Simulation summary

H⁻ formation from gaseous SnH₃I by electron-induced ion-pair dissociation, leaving SnH₂I⁺ / ωB97M-V//ωB97X-D3(BJ) (remark: not checked against measurements) / thermochemical threshold energy at 0 K: 9.88 eV
gas-phase dissociative electron attachment e⁻ + SH(OEt) → SH + OEt⁻ / PBE0-D3(BJ)//ωB97X-D3(BJ) (remark: not checked against measurements) / thermochemical threshold energy at 0 K: 0.93 eV